Simulation summary

PdNiSn2 (P4mm) (+1.5% equibiaxial strain in (001)) was studied in r²SCAN, where its electronic DOS in a window of about ±0.2 eV centered on the Fermi energy equals 0.375 states/eV per atom, its average Fermi velocity equals 6.163 10⁵ m/s, its ΔE vs. the undeformed cell equals 4.786 meV atom⁻¹ and its direction-averaged in-plane stress σ_ip (positive for tension) equals 2.788 GPa.

Cs2CrClBr5 (I4mm) (FM ordering) was studied in PBEsol, where its electronic DOS in a window of about ±0.4 eV centered on the Fermi energy equals 0.908 states/eV per atom, its spin polarization near E_F equals 49.04 % and its maximum local spin moment equals 2.193 μ_B.